We ran M05 on neutral Teᵢ in rhombohedral Se3 Te2 Zn5 in R3m (supercell of 40 atoms) and found that its calculated largest gap near EF is 2.541 eV and its calculated HOMO-LUMO gap is 2.541 eV.